beta-Ga2O3, Mg replacing Ga complexed with Be replacing Ga (Mg_Ga–Be_Ga), charge -1, spin 1/2, on the Ga site with 4 O at a mean 1.84 Å and the Ga site with 6 O at a mean 2.00 Å, about C1 symmetry, nucleus: Mg with 6 O at 2.00 to 2.17 Å, part of the defect, 2.17 Å from the atom with the most spin by r²SCAN on HSE06 geometries => ²⁵Mg quadrupolar coupling constant CQ -5.38 MHz, atomic spin population (Voronoi partitioning) -0.004 electrons
N2OSi2, recoiling O atom, Si2N2O-type structure (a > b > c), 2 Si neighbours, 200 atoms, 0 K, knock-on launched ≈3° from [001], 79° off the nearest bonded-neighbour direction, 0.2 Å impact parameter with the O atom 4.8 Å ahead, single 17.2 eV recoil by RPBE on r²SCAN geometries (remark: not checked against measurements) => stored energy of the relaxed damage 7.80 eV
V_Ga near the interface of SiO2 on the polar faces of GaN, 0.6 Å deep in GaN from interface 1, the Ga-polar (0001) face of GaN in contact with SiO2, coordinated by 3 N and 1 O by HISS (remark: one site in one model; a nearby site is lower; a lower state of another sort isn't counted; includes a wider rearrangement of the stack; the carrier is trapped on other atoms nearby; the same calculation in HSE06 missed its lab check) => disproportionation energy U_eff for 2 D^q → D^(q+1) + D^(q−1), q = 0 -0.44 eV, disproportionation energy U_eff for 2 D^q → D^(q+1) + D^(q−1), q = -1 -0.56 eV
SiBrI(ads) → SiI(ads) + Br(ads) on HfSi(210) (Si termination, b < c < a setting) by rev-vdW-DF2 (remark: this method missed its lab check) => Ea from the adsorbed reactant 0.11 eV